DFT results

formula  space group  case  method  remark  result
loss of one O atom from adsorbed WO$_2$Cl$_2$ to the surface, forming WOCl$_2$* and O*, on Si-terminated WSi$_2$(112) in the tetragonal phase  -  -  rev-vdW-DF2  this method puts whole depositions too far uphill; the surface itself rearranges  reaction energy at infinite separation of the adsorbed species 0.21 eV
(2×2)-O_fcc/Ir(111) at θ_O = 0.25  -  F atom (bonded to Ir of the surface) of intact adsorbed ClF3, coverage 0.98 per nm²  RPBE ΔSCF on r2SCAN+rVV10 geometries  its lab check passed, but had no case like this; partly dissociated, with a bond stretched by over 18%; at best metastable, as a reacted form is lower  BE(F 1s) relative to the Fermi edge with single-line experimental calibration 682.64 eV
polar orthorhombic ZrO$_2$ (space group 29) with a cation-site Ge fraction of 6.25%  -  stress-free, one quasi-random Zr30Ge2O64 cell  r²SCAN  not checked against measurements  a-axis lattice parameter 5.318 Å; b-axis length 5.053 Å; c lattice parameter 5.082 Å
polar orthorhombic (Pca21) Hf0.5Zr0.5O2 with Ti on 6.25% of the cation sites  -  (111) film at 0% biaxial strain, one quasi-random Hf15Zr15Ti2O64 cell  r2SCAN+rVV10  not checked against measurements  a-axis lattice parameter 5.244 Å; b-axis length 5.018 Å; c lattice parameter 5.047 Å
chlorine incorporated in place of oxygen in an amorphous InGaZnO$_4$ network quenched at 3 kelvin per picosecond  -  at an O site originally bonded to Zn at 2.02 Å, In at 2.07 Å, Zn at 2.10 Å, In at 2.12 Å  r²SCAN  a learned potential made the glass; not checked against measurements; one site in one model; includes a lasting rearrangement of the glass  O vacancy filling energy relative to ½Cl$_2$ (q = 0 empty, q = +1 filled, E$_F$ at the CBM, negative if exothermic) -1.82 eV; O vacancy filling energy relative to ½Cl$_2$ (q = +2 empty, q = +1 filled, E$_F$ at the CBM, negative if exothermic) -1.80 eV
CH$_2$N(ads) on Rh(111)  -  -  rev-vdW-DF2  this method missed its lab check  formation energy referenced to gas-phase CH$_4$, NH$_3$ and H$_2$ 1.02 eV
HfO$_2$ (hafnium oxide)  Pca2$_1$  (Ti$_{Hf}$ + C$_{O}$) complex, in its lowest form at each charge  HSE06  not checked against measurements  Ω$_{rel}$ for q = -2 with E$_F$ at the valence-band maximum 4.4 Å^3; defect relaxation volume in charge state -2 at E$_F$ = E$_{CBM}$ 1.5 Å^3; dE_f/dε_∥ ((001) biaxial strain, tension positive, charge state -2, E$_F$ = E$_{VBM}$) -54 meV/%; formation energy strain slope, uniaxial tension ∥ [100], q = -2, E$_F$ − E$_{VBM}$ = 0 10 meV/%
Pd_Mo point defect in suspended monolayer 2H-MoS$_2$  -  -  rev-vdW-DF2  such values missed their lab check  charge-state transition level (+2/+1) referenced to the VBM -0.64 eV; charge-state transition level (+2/+1) under the CBM 2.37 eV; absolute (+2/+1) transition level (vacuum level = 0) -6.80 eV; charge-state transition level (+1/0) referenced to the VBM 0.40 eV; charge-state transition level (+1/0) under the CBM 1.33 eV; absolute (+1/0) transition level (vacuum level = 0) -5.76 eV